## Pt6CuSb (space group Fm-3m)
HSE06 results
compression modulus: 230 GPa

## tetragonal GaNi₂Pt (space group I-4m2)
PBEsol results
compression modulus: 219 GPa

## tetragonal AlZn₂PN₄ (space group I-4)
PET-OMAD-S (machine-learned potential) results
compression modulus: 192 GPa

## Ti3MoSi2 (space group Fmm2)
HSE06 results
compression modulus: 182 GPa

## hexagonal Ti₂WC₂Si (space group P6₃/mmc)
PBEsol results
compression modulus: 222 GPa

## cubic Sn₂Pd (space group Fm-3m)
r2SCAN results
compression modulus: 90 GPa

## orthorhombic Al₂GaSb₃ (space group C222₁)
PBEsol results
compression modulus: 53 GPa

## Cs2SnCd2Te4 (space group C2/m)
HSE06 results
compression modulus: 19 GPa

## tetragonal MgSr₂BN₃ (space group P4/mmm)
PBEsol results
compression modulus: 79 GPa

## BaCa2I6 (space group R-3m)
rVV10 results
compression modulus: 15 GPa

## pseudocubic Si3P4 (space group P-43m)
vdW-DF results
compression modulus: 64 GPa

## monoclinic AsSeCl (space group C2/m)
r2SCAN+D3(BJ) results
compression modulus: 25 GPa

## cubic BaAsO₃ (space group Fm-3m)
SevenNet-l3i5 (machine-learned potential) results
compression modulus: 119 GPa

## Al8P7As (space group P3m1)
PET-OMat-S (machine-learned potential) results
compression modulus: 80 GPa

## monoclinic Tl₂NaKO₂ (space group Cm)
PBEsol results
compression modulus: 23 GPa

## orthorhombic Pd₂Y₂Ge (space group Immm)
PBEsol results
compression modulus: 110 GPa

## orthorhombic PbSiGe₂ (space group Pmm2)
HSE06 results
compression modulus: 59 GPa

## tetragonal Cd₄SnSe₅ (space group I-4)
PBEsol results
compression modulus: 47 GPa

## Y2Au2Te (space group P-6m2)
PBEsol results
compression modulus: 76 GPa

## In3GaAl3Sb7 (space group R3m)
PET-MAD-S 1.6 (machine-learned potential) results
compression modulus: 47 GPa

## hexagonal CdZr₄SiC₂ (space group P-6m2)
SevenNet-0 (machine-learned potential) results
compression modulus: 130 GPa

## tetragonal AlNi₆Zr (space group P4/mmm)
MACE-MPA-0 (machine-learned potential) results
compression modulus: 175 GPa

## monoclinic Pb₂SrTl₂Se₄ (space group C2/m)
PBEsol results
compression modulus: 24 GPa

## rhombohedral InZnPS (space group R3m)
PET-OMAD-S (machine-learned potential) results
compression modulus: 66 GPa